## Sn2Pd2Ni2AuAg (space group P3m1), 1 + 1 superlattice
DFT-LDA results
density of electronic states g(E) within roughly 0.4 eV on either side of the Fermi level: 0.492 states/eV per atom

## Ni3Cu3Ir2 (space group P2/c), 2 + 2 superlattice
DFT (PBE) results
density of electronic states g(E) within roughly 0.4 eV on either side of the Fermi level: 1.194 states/eV per atom
spin polarization around the Fermi energy: -26.78 %
maximum spin magnetic moment on a single atom: 0.488 Bohr magnetons

## WNbTi2Zr2N6 (space group P3m1), 2 + 2 superlattice
r2SCAN meta-GGA results
density of electronic states g(E) within roughly 0.4 eV on either side of the Fermi level: 0.426 states/eV per atom

## Pt2GeSi (space group Pmc21)
DFT-LDA results
density of electronic states g(E) within roughly 0.4 eV on either side of the Fermi level: 0.260 states/eV per atom

## Sn2PdNiCu2Ag2 (space group Pm), 2 + 2 superlattice
DFT (PBEsol) results
density of electronic states g(E) within roughly 0.4 eV on either side of the Fermi level: 0.408 states/eV per atom

## HfBiZn (space group P4/mmm), 1 + 1 superlattice
DFT-LDA results
density of electronic states g(E) within roughly 0.4 eV on either side of the Fermi level: 0.628 states/eV per atom

## Ni3Co3RuFe (space group P-4m2), 1 + 1 superlattice
DFT (PBE) results
density of electronic states g(E) within roughly 0.4 eV on either side of the Fermi level: 1.192 states/eV per atom
spin polarization around the Fermi energy: -24.68 %
maximum spin magnetic moment on a single atom: 2.742 Bohr magnetons

## Ni2Pt2CoFeMn2 (space group P4mm), 1 + 1 superlattice
DFT (PBE) results
density of electronic states g(E) within roughly 0.4 eV on either side of the Fermi level: 1.048 states/eV per atom
spin polarization around the Fermi energy: -32.33 %
maximum spin magnetic moment on a single atom: 3.287 Bohr magnetons

## WHfN2 (space group P-6m2)
DFT (PBE) results
density of electronic states g(E) within roughly 0.4 eV on either side of the Fermi level: 0.188 states/eV per atom

## Zn2Cd4PtPd (space group Pmm2), 1 + 1 superlattice
DFT (PBE) results
density of electronic states g(E) within roughly 0.4 eV on either side of the Fermi level: 0.338 states/eV per atom

## AlMgIr2Y2 (space group Pmma), 1 + 1 superlattice
rev-vdW-DF2 results
density of electronic states g(E) within roughly 0.4 eV on either side of the Fermi level: 0.621 states/eV per atom

## PdPtSe4 (space group P2/m)
rSCAN results
density of electronic states g(E) within roughly 0.4 eV on either side of the Fermi level: 0.306 states/eV per atom

## TiZrGe2 (space group Pmma)
DFT (PBEsol) results
density of electronic states g(E) within roughly 0.4 eV on either side of the Fermi level: 0.555 states/eV per atom

## Nb2S3Te (space group P3m1)
DFT (PBEsol) results
remark: doubtful
density of electronic states g(E) within roughly 0.4 eV on either side of the Fermi level: 0.748 states/eV per atom

## W2NbTaC2N2 (space group Pmm2), 1 + 1 superlattice
AM05 results
density of electronic states g(E) within roughly 0.4 eV on either side of the Fermi level: 0.140 states/eV per atom

## TaPbS2 (space group P63/mmc)
RPBE results
remark: doubtful
density of electronic states g(E) within roughly 0.4 eV on either side of the Fermi level: 0.308 states/eV per atom

## Nb3Ta3Sb2 (space group R32), 1 + 1 superlattice
PBEsol+SOC results
density of electronic states g(E) within roughly 0.4 eV on either side of the Fermi level: 0.529 states/eV per atom

## Fe4Sb2TeSe (space group P-6m2), 1 + 1 superlattice
r2SCAN meta-GGA results
density of electronic states g(E) within roughly 0.4 eV on either side of the Fermi level: 0.863 states/eV per atom
spin polarization around the Fermi energy: -45.35 %
maximum spin magnetic moment on a single atom: 2.416 Bohr magnetons

## Nb2VTaC2N2 (space group Pm), 1 + 1 superlattice
DFT-LDA results
density of electronic states g(E) within roughly 0.4 eV on either side of the Fermi level: 0.558 states/eV per atom

## Heusler SnAg2Li (space group Fm-3m)
RPBE results
density of electronic states g(E) within roughly 0.4 eV on either side of the Fermi level: 0.227 states/eV per atom

## Ni2PdCoGe2Si2 (space group Pm), 1 + 1 superlattice
DFT (PBE) results
density of electronic states g(E) within roughly 0.4 eV on either side of the Fermi level: 0.318 states/eV per atom

## Cu2NiCoTi4 (space group P4mm), 1 + 1 superlattice
DFT (PBE) results
density of electronic states g(E) within roughly 0.4 eV on either side of the Fermi level: 0.946 states/eV per atom
spin polarization around the Fermi energy: -16.58 %
maximum spin magnetic moment on a single atom: 1.018 Bohr magnetons

## CuNiCo (space group P3m1)
r2SCAN meta-GGA results
density of electronic states g(E) within roughly 0.4 eV on either side of the Fermi level: 0.894 states/eV per atom
spin polarization around the Fermi energy: -67.31 %
maximum spin magnetic moment on a single atom: 1.943 Bohr magnetons

## In2Au3Ag3 (space group P-6m2)
r2SCAN meta-GGA results
remark: doubtful: the average over energy may be far from the value at the Fermi level itself, and can even change the other way
density of electronic states g(E) within roughly 0.4 eV on either side of the Fermi level: 0.304 states/eV per atom

## WCs2Br3Cl3 (space group R3m), 1 + 1 superlattice
r2SCAN meta-GGA results
remark: doubtful
density of electronic states g(E) within roughly 0.4 eV on either side of the Fermi level: 0.805 states/eV per atom

## AgAuTa2Sc2 (space group Cm)
r2SCAN meta-GGA results
density of electronic states g(E) within roughly 0.4 eV on either side of the Fermi level: 0.610 states/eV per atom

## NiFeBeSi (space group F-43m)
revPBE results
density of electronic states g(E) within roughly 0.4 eV on either side of the Fermi level: 0.454 states/eV per atom

## MoWAl2N4 (space group P3m1), 1 + 1 superlattice
DFT (PBE) results
density of electronic states g(E) within roughly 0.4 eV on either side of the Fermi level: 0.581 states/eV per atom

## CoMnLa2SiGe (space group Pmm2), 1 + 1 superlattice
BLYP results
remark: doubtful: the average over energy may be far from the value at the Fermi level itself, and can even change the other way
density of electronic states g(E) within roughly 0.4 eV on either side of the Fermi level: 0.856 states/eV per atom
spin polarization around the Fermi energy: -19.12 %

## BaLaSi4 (space group P6/mmm)
r2SCAN meta-GGA results
density of electronic states g(E) within roughly 0.4 eV on either side of the Fermi level: 0.550 states/eV per atom

## VZrSiGe (space group Pmm2)
DFT (PBEsol) results
density of electronic states g(E) within roughly 0.4 eV on either side of the Fermi level: 0.809 states/eV per atom

## Al2AsP (space group Pmmn), 2 + 2 superlattice
DFT (PBE) results
density of electronic states g(E) within roughly 0.4 eV on either side of the Fermi level: 0.321 states/eV per atom